Calculated properties

Within DFT (PBEsol), NaLi2BiI6 in R3, #146 is found to have an E_form of -1.09 eV/atom.

Within DFT (PBEsol), CuCdAlTe3 in Cm, #8 is found to have an E_form of -0.31 eV/atom.

Zr2Cu2GaAl in P-6m2 was studied in SG4, where its E_form equals -0.43 eV/atom.

Within HSE06 hybrid DFT, RbKLaYO4 in P2/m, #10 is found to have an E_form of -2.73 eV/atom.

CrW2 in C2/m, #12 was studied in RPA@r2SCAN, where its E_form equals 0.07 eV/atom.

Within HSE06 hybrid DFT, D022 TaPt3 (remark: doubtful: it includes the strain energy of another functional's geometry) is found to have an E_form of -0.88 eV/atom.

Ta3W2Mo in P3m1, #156 was studied in HSE06 hybrid DFT (remark: doubtful: it includes the strain energy of another functional's geometry), where its E_form equals -0.07 eV/atom.

Cd3BAsO3 in P6_3/mmc, #194 was studied in r2SCAN meta-GGA, where its E_form equals -1.26 eV/atom.